Simulation summary

compound; case; functional; average outward relaxation of the first-neighbor shell around the defect [Å]; largest displacement of a host atom [Å]
half-Heusler YPtSb; neutral Sb vacancy (VSb), 24-atom host supercell; DFT (PBEsol); 0.122; 0.122